Calculated properties

| Crystal | Space group | System | Functional | Remark | Result |
|---|---|---|---|---|---|
| AlBiO3 | Pmc21 | hole transport | HSE06+SOC | - | highest power factor over relaxation time (300 K) 9.5 ×10¹⁰ W/(m K² s); highest power factor over relaxation time (600 K) 27 ×10¹⁰ W/(m K² s); highest power factor over relaxation time (900 K) 45 ×10¹⁰ W/(m K² s) |
| apatite-type Ba2FLa3O12Si3 | - | conduction-band electrons | r²SCAN+SOC | The electrons are so heavy that they may hop rather than move in bands, which the calculation assumes | highest power factor over relaxation time (300 K) 0.72 ×10¹⁰ W/(m K² s); highest power factor over relaxation time (600 K) 0.93 ×10¹⁰ W/(m K² s); highest power factor over relaxation time (900 K) 0.84 ×10¹⁰ W/(m K² s) |
| Cl6Rb2Sn | Fm-3m | hole transport | r²SCAN+SOC | - | highest power factor over relaxation time (300 K) 26 ×10¹⁰ W/(m K² s); highest power factor over relaxation time (600 K) 44 ×10¹⁰ W/(m K² s); highest power factor over relaxation time (900 K) 52 ×10¹⁰ W/(m K² s) |
| InIrLi2 | F-43m | conduction-band electrons | HSE06+SOC | - | highest power factor over relaxation time (300 K) 1.2 ×10¹⁰ W/(m K² s); highest power factor over relaxation time (600 K) 5.0 ×10¹⁰ W/(m K² s); highest power factor over relaxation time (900 K) 11 ×10¹⁰ W/(m K² s) |
| SrZrGeO5 | C2/c | electrons | HSE06+SOC | - | highest power factor over relaxation time (300 K) 2.9 ×10¹⁰ W/(m K² s); highest power factor over relaxation time (600 K) 7.7 ×10¹⁰ W/(m K² s); highest power factor over relaxation time (900 K) 13 ×10¹⁰ W/(m K² s) |
| O11Zr6 | Pmm2 | conduction-band electrons | HSE06+SOC | - | highest power factor over relaxation time (300 K) 6.6 ×10¹⁰ W/(m K² s); highest power factor over relaxation time (600 K) 12 ×10¹⁰ W/(m K² s); highest power factor over relaxation time (900 K) 16 ×10¹⁰ W/(m K² s) |
| AlF4Rb | P4/mbm | conduction-band electrons | r²SCAN+SOC | - | highest power factor over relaxation time (300 K) 3.0 ×10¹⁰ W/(m K² s); highest power factor over relaxation time (600 K) 8.3 ×10¹⁰ W/(m K² s); highest power factor over relaxation time (900 K) 15 ×10¹⁰ W/(m K² s) |
| Ba5ZrN4F2 | Amm2 | electrons | HSE06+SOC | - | highest power factor over relaxation time (300 K) 3.2 ×10¹⁰ W/(m K² s); highest power factor over relaxation time (600 K) 8.7 ×10¹⁰ W/(m K² s); highest power factor over relaxation time (900 K) 15 ×10¹⁰ W/(m K² s) |
| Ba4Bi2O | P21/m | conduction-band electrons | HSE06+SOC | - | highest power factor over relaxation time (300 K) 2.7 ×10¹⁰ W/(m K² s); highest power factor over relaxation time (600 K) 7.6 ×10¹⁰ W/(m K² s); highest power factor over relaxation time (900 K) 12 ×10¹⁰ W/(m K² s) |
| Cd4O5Zn | I4 | hole transport | r²SCAN+SOC | The undoped crystal's own electrons and holes change the coefficient by 10 μV/K or more up to 10¹⁹ per cm³ at 300 K, up to 10²⁰ at 600 K and up to 10²⁰ at 900 K, and the second set's often at heavier doping and lower temperature too. Those values, of which some even have their sign reversed, hang on the gap, and on giving electrons and holes the same relaxation time. r2SCAN usually makes a gap too narrow. HSE06 gives these bands a gap of 1.05 eV | highest power factor over relaxation time (300 K) 61 ×10¹⁰ W/(m K² s); highest power factor over relaxation time (600 K) 110 ×10¹⁰ W/(m K² s); highest power factor over relaxation time (900 K) 130 ×10¹⁰ W/(m K² s) |
| Cu2HgSe2SnTe2 | C2 | conduction-band electrons | HSE06+SOC | - | highest power factor over relaxation time (with a coefficient of at least 100 microvolt per K, 300 K) 0.87 ×10¹⁰ W/(m K² s); highest power factor over relaxation time (with a coefficient of at least 100 microvolt per K, 600 K) 11 ×10¹⁰ W/(m K² s) |
| Ag2Cu2S4Ti | I-42m | hole transport | HSE06+SOC | - | highest power factor over relaxation time (with a coefficient of at least 100 microvolt per K, 300 K) 14 ×10¹⁰ W/(m K² s) |
| AlCuGeS4 | I-4 | hole transport | HSE06+SOC | - | highest power factor over relaxation time (300 K) 32 ×10¹⁰ W/(m K² s); highest power factor over relaxation time (600 K) 54 ×10¹⁰ W/(m K² s); highest power factor over relaxation time (900 K) 58 ×10¹⁰ W/(m K² s) |
| Ba3O9Sb2Zn | P63/mmc | conduction-band electrons | r²SCAN+SOC | - | highest power factor over relaxation time (300 K) 2.3 ×10¹⁰ W/(m K² s); highest power factor over relaxation time (600 K) 6.7 ×10¹⁰ W/(m K² s); highest power factor over relaxation time (900 K) 12 ×10¹⁰ W/(m K² s) |
| YS2 | C2/m | electrons | HSE06+SOC | - | highest power factor over relaxation time (with a coefficient of at least 100 microvolt per K, 300 K) 3.9 ×10¹⁰ W/(m K² s) |
| Au5O2Rb7 | Immm | hole transport | r²SCAN+SOC | The undoped crystal's own electrons and holes change the coefficient by 10 μV/K or more up to 10¹⁸ per cm³ at 600 K and up to 10²⁰ at 900 K, and the second set's often at heavier doping and lower temperature too. Those values, of which some even have their sign reversed, hang on the gap, and on giving electrons and holes the same relaxation time. r2SCAN usually makes a gap too narrow | highest power factor over relaxation time (300 K) 4.4 ×10¹⁰ W/(m K² s); highest power factor over relaxation time (600 K) 4.2 ×10¹⁰ W/(m K² s); highest power factor over relaxation time (900 K) 3.7 ×10¹⁰ W/(m K² s) |
| Lu(OH)2Cl | P21/m | holes | r²SCAN+SOC | - | highest power factor over relaxation time (300 K) 7.7 ×10¹⁰ W/(m K² s); highest power factor over relaxation time (600 K) 21 ×10¹⁰ W/(m K² s); highest power factor over relaxation time (900 K) 33 ×10¹⁰ W/(m K² s) |
| HoP | Fm-3m | hole transport | DFT-HSE06 | - | highest power factor over relaxation time (300 K) 2.3 ×10¹⁰ W/(m K² s); highest power factor over relaxation time (600 K) 7.2 ×10¹⁰ W/(m K² s); highest power factor over relaxation time (900 K) 13 ×10¹⁰ W/(m K² s) |
| S3SeW2 | Pm | conduction-band electrons | HSE06+SOC | - | highest power factor over relaxation time (300 K) 17 ×10¹⁰ W/(m K² s); highest power factor over relaxation time (600 K) 52 ×10¹⁰ W/(m K² s); highest power factor over relaxation time (900 K) 88 ×10¹⁰ W/(m K² s) |
| monoclinic InO4Ta | - | conduction-band electrons | HSE06+SOC | - | highest power factor over relaxation time (300 K) 9.0 ×10¹⁰ W/(m K² s); highest power factor over relaxation time (600 K) 28 ×10¹⁰ W/(m K² s); highest power factor over relaxation time (900 K) 49 ×10¹⁰ W/(m K² s) |
| CaIn4MgS8 | R3m | hole transport | r²SCAN+SOC | The undoped crystal's own electrons and holes change the coefficient by 10 μV/K or more up to 10¹⁸ per cm³ at 900 K, and the second set's often at heavier doping and lower temperature too. Those values hang on the gap, and on giving electrons and holes the same relaxation time. r2SCAN usually makes a gap too narrow. HSE06 gives these bands a gap of 1.52 eV | highest power factor over relaxation time (300 K) 17 ×10¹⁰ W/(m K² s); highest power factor over relaxation time (600 K) 28 ×10¹⁰ W/(m K² s); highest power factor over relaxation time (900 K) 34 ×10¹⁰ W/(m K² s) |
| In5Sb3SnTe | P1 | hole transport | r²SCAN+SOC | The undoped crystal's own electrons and holes change the coefficient by 10 μV/K or more up to 10¹⁹ per cm³ at 300 K, up to 10¹⁹ at 600 K and up to 10²⁰ at 900 K, and the second set's often at heavier doping and lower temperature too. Those values, of which some even have their sign reversed, hang on the gap, and on giving electrons and holes the same relaxation time. r2SCAN usually makes a gap too narrow. HSE06 gives these bands a gap of 0.12 eV | highest power factor over relaxation time (300 K) 4.3 ×10¹⁰ W/(m K² s); highest power factor over relaxation time (600 K) 14 ×10¹⁰ W/(m K² s); highest power factor over relaxation time (900 K) 27 ×10¹⁰ W/(m K² s) |
| polar orthorhombic HfO2 | Pca21 | hole transport | r²SCAN+SOC | - | highest power factor over relaxation time (300 K) 14 ×10¹⁰ W/(m K² s); highest power factor over relaxation time (600 K) 35 ×10¹⁰ W/(m K² s); highest power factor over relaxation time (900 K) 48 ×10¹⁰ W/(m K² s) |
| BeCd3S4 | I-42m | hole transport | r²SCAN+SOC | - | highest power factor over relaxation time (with a coefficient of at least 100 microvolt per K, 300 K) 18 ×10¹⁰ W/(m K² s) |